Calculated properties

| compound | symmetry | system | theory | remark | result |
|---|---|---|---|---|---|
| Mn2Fe10Pt2CoNi | Imm2 | - | PBEsol | - | heat of formation 0.02 eV per atom |
| BaPbCu2Te4 | Imma | - | r2SCAN+SOC | - | electronic density of states near the Fermi level (within about 0.4 eV) 0.221 states/eV per atom |
| MgCd3Se3Te(11-20) surface | P3m1 | slab thickness = 8.7 Å | HISS | - | electron affinity 3.70 eV |
| SrCaAg | I4mm | neutral Ca vacancy (V_Ca), vs. pure elements, 27 atoms/cell | PBEsol | - | energy of formation 1.12 eV |
| Ni4Si(110) surface | I4/m | slab thickness = 3.8 Å | HSE06 | - | E_vac − EF 4.76 eV |
| Ti3NbPt12 | P4/mmm | neutral Ti-on-Pt antisite defect (Ti_Pt) (site 2 of 5), vs. pure elements, 32 atoms/cell | r2SCAN | - | energy of formation -0.93 eV |
| HgZn2SSe2 | I-4m2 | - | HSE06 | - | calculated Eg (direct) 1.394 eV |
| scandium(III) telluride (Sc2Te3) | R-3c | (0001) face, slab thickness = 9.9 Å | PBEsol | - | calculated band gap 0.55 eV |
| Li2HfCl6 | - | Br substituting for Cl in a sheet, 1 in 24 | PBEsol | - | ΔE_sub 0.43 eV |
| ordered RaI0.5Br3.5 | P1 | - | r2SCAN | doubtful: the cell and its end members may not have kept one structure | RaI4–RaBr4 mixing energy (P-1 endmembers as reference) -33.08 meV atom⁻¹ |
| YIn7 | Fm-3m | neutral interstitial O atom (O_i), in the yttrium-rich limit, using a cell of 32 atoms | HSE06 | doubtful: it includes the strain energy of another functional's geometry | energy of formation -2.30 eV |
| NbPd(100) surface | C2/m | slab thickness = 13.6 Å | MS1 | doubtful: it includes the strain energy of another functional's geometry | surface energy 1.96 J/m² |
| Co2Ni3 | C2/m | - | r2SCAN | - | incompressibility 218 GPa |
| Nb5V3Pd | Imm2 | - | r2SCAN | - | electronic density of states near the Fermi level (within about 0.4 eV) 0.997 states/eV per atom; Nb8Pd–V8Pd mixing energy (I4/mmm endmembers as reference) 40.48 meV atom⁻¹ |
| CsICl6 | R-3m | neutral Cs vacancy (V_Cs), vs. pure elements, 32 atoms/cell | PBEsol | - | energy of formation 5.35 eV |
| Rb2CoI4 | P21/m | - | r2SCAN | - | calculated widest gap in the density of states around EF 1.768 eV; calculated E_gap (HOMO-LUMO) 1.768 eV |